First-principles data

* orthorhombic Ga4 S1 Sb2 Sn1 [Fmm2]: MACE-MPA-0+D3(BJ) (machine-learned potential) ΘD (elastic) 207.7 K
* orthorhombic Co1 Si1 Zr2 [Pmc2_1], (010) face, 15.9 Å thick film: DFT (r2SCAN) E_vac − EF 3.7 eV
* monoclinic In1 Pt2 Sn3 Sr2 [Cm], (010) face, 6.6 Å thick film: DFT-PBEsol density of states N(E) averaged over approximately EF ± 0.2 eV 0.543 states/eV per atom
* orthorhombic Br3 Cl1 Cs2 Hg1 [Immm], (100) face, 13.6 Å thick film: DFT (LDA) (remark: doubtful: it includes the strain energy of another functional's geometry) surface energy γ 0.2 J m⁻²
* tetragonal Hf1 Zn3 Zr12 [P4/mmm], neutral zirconium vacancy (site 2 of 5), 32-atom host supercell: MGGAC density of states N(E) averaged over approximately EF ± 0.4 eV 0.943 states/eV per atom
* MnSnSb2O8 [Cmmm], neutral O interstitial, 24-atom cell: PBEsol+DMFT (remark: not the ground state) largest lasting magnetic moment of any d shell in the paramagnetic regime 4.804 μ_B, largest instantaneous d-electron local moment 4.824 μ_B
* RbGdO2 [R-3m], (11-20) surface, 5.3 Å film: DFT-PBEsol VBM depth below vacuum 2.8 eV
* PbCd5S3Te3 [Cm], neutral Te vacancy (next to 2 Cd and 2 Pb), 36-atom cell, from the pure elements: PET-OMAD-S+D3(BJ) (machine-learned potential) defect formation enthalpy ΔHf 0.6 eV